DFT results

rhombohedral Bi2Te3 (space group R-3m, rhombohedral), yttrium-for-bismuth substitution, with the pure elements as reservoirs | rev-vdW-DF2 with HSE06 band edges (remark: not checked against measurements) | formation energy with Fermi level in mid gap: -2.80 eV | most stable charge with Fermi level in mid gap: 0.00 e